Within DFT (LDA), a bromine-for-selenium substitution (Br_Se) (site 3 of 5) in Mo₃NbS₃Se₅ [Cm] (site fraction 1/10) is found to have a near-Fermi-level density of states (DOS, window half-width ≈ 0.4 eV) of 0.343 states/eV per atom. Within DFT (r2SCAN), neutral antisite scandium on the magnesium sublattice (Sc_Mg) in NiPdScMg [F4̄3m] (supercell of 32 atoms) is found to have a near-Fermi-level density of states (DOS, window half-width ≈ 0.4 eV) of 0.596 states/eV per atom. The neutral boron interstitial (Bᵢ) in NiTiSi₄ [C2/m] (supercell of 36 atoms) was studied in hybrid DFT (HSE06), where its near-Fermi-level density of states (DOS, window half-width ≈ 0.4 eV) equals 0.221 states/eV per atom. Within DFT (r2SCAN), Nb2Pt9Al [P4/mmm] is found to have a near-Fermi-level density of states (DOS, window half-width ≈ 0.4 eV) of 0.694 states/eV per atom. Within DFT-PBEsol, Pb substituting for In (site 2 of 2) in Y9In3N2 [P-3m1] (1 in 6) is found to have a near-Fermi-level density of states (DOS, window half-width ≈ 0.4 eV) of 0.700 states/eV per atom. A chromium-for-iron substitution (Cr_Fe) (site 4 of 4) in Fe₁₃Ge₃ [Pm3̄m] (with 7.69% chromium) was studied in v2-sregTM (remark: doubtful), where its near-Fermi-level density of states (DOS, window half-width ≈ 0.4 eV) equals 0.811 states/eV per atom, its spin polarization P close to the Fermi level equals -9.02 %, its cell spin magnetic moment equals 21.84 Bohr magnetons and its maximum local spin moment equals 2.373 Bohr magnetons. The neutral carbon interstitial (Cᵢ) in Sn₂CuSeS₃ [R3̄m] (supercell of 28 atoms) was studied in DFT-PBEsol, where its near-Fermi-level density of states (DOS, window half-width ≈ 0.4 eV) equals 0.224 states/eV per atom. Within DFT (r2SCAN), Ba substituting for Sr in SrIrIn2 [Cmcm] (1 in 8) is found to have a near-Fermi-level density of states (DOS, window half-width ≈ 0.4 eV) of 0.470 states/eV per atom.